Calculated properties

According to r2SCAN+rVV10, Ba2AuBi3 (#25) has a bulk modulus of 37 GPa. According to r2SCAN+rVV10, Ba3SeS2 (#71) has a bulk modulus of 44 GPa. At the r2SCAN+rVV10 level, SrSnOTe (#62) shows a bulk modulus of 32 GPa. At the r²SCAN level, Zr4Ga2S (#12) shows a bulk modulus of 123 GPa. At the r²SCAN level, ZnInON (#26) shows a bulk modulus of 136 GPa. At the r²SCAN level, ZrTiSbP (#186) shows a bulk modulus of 120 GPa. According to r²SCAN, YRhIr2Ga4 (#166) has a bulk modulus of 141 GPa. At the r2SCAN+rVV10 level, Ba2HgS3 (#62) shows a bulk modulus of 47 GPa.